(10-10) wurtzite MgTe surface, against: CdTe | r²SCAN+rVV10 | E<sub>vac</sub> − E<sub>VBM</sub> (semilocal DFT) 6.21 eV | semilocal electron affinity χ = E<sub>vac</sub> − E<sub>C</sub> 3.07 eV
GaO [Pbca, No. 61] | HSE06 hybrid DFT | formation enthalpy -1.67 eV/atom
(100) BeSiN<sub>2</sub> surface [P4<sub>1</sub>2<sub>1</sub>2, No. 92] | r2SCAN meta-GGA | E<sub>surf</sub> 1.85 J m⁻²
Ru<sub>2</sub>PtSn<sub>6</sub> [P-3m1, No. 164] | r2SCAN meta-GGA | compression modulus 110 GPa